crystal, case, functional, remark, bond dissociation energy (BDE) at 0 K [eV]
gas-phase dissociation HfCl4(NCMe) → HfCl4 + MeCN, NCMe: acetonitrile, PBE0-D3(BJ)//ωB97X-D3(BJ), not checked against measurements, 0.73
gas-phase dissociation FeMe → Fe + CH3, -, ωB97M-V//ωB97X-D3(BJ), not checked against measurements, 1.90
gas-phase dissociation Me2NNH2 → NMe2 + NH2, "parent molecule: 1,1-dimethylhydrazine", r²SCAN-D4//ωB97X-D3(BJ), not checked against measurements, 2.24
gas-phase dissociation TiCpBr3 → TiCpBr2 + Br, -, ωB97M-V//ωB97X-D3(BJ), not checked against measurements, 2.64
GeHI + H channel of gas-phase GeH₂I dissociation, -, ωB97M-V//ωB97X-D3(BJ), not checked against measurements, 1.90
gas-phase dissociation PH(tBu) → PH + tBu, -, r²SCAN-D4//ωB97X-D3(BJ), not checked against measurements, 2.35
gas-phase dissociation Al(SiMe3)Cl → Al(SiMe3) + Cl, -, PBE0-D3(BJ)//ωB97X-D3(BJ), not checked against measurements, 4.16
gas-phase dissociation ZnEt2(OMe2) → ZnEt2 + Me2O, -, ωB97M-V//ωB97X-D3(BJ), not checked against measurements, 0.29
SnHBr + Br channel of gas-phase SnHBr₂ dissociation, -, CCSD(T)//ωB97X-D3(BJ), not checked against measurements, 1.86
the gas-phase dissociation GeMe3(OSiH3) → GeMe3 + SiH3O, -, ωB97M-V//ωB97X-D3(BJ), not checked against measurements, 4.79
IrOCl₂ + Cl channel of gas-phase IrOCl₃ dissociation, -, PBE0-D3(BJ)//ωB97X-D3(BJ), not checked against measurements, 2.09
gas-phase dissociation AlCl2(OMe) → AlCl2 + OCH3, -, r²SCAN-D4//ωB97X-D3(BJ), not checked against measurements, 4.53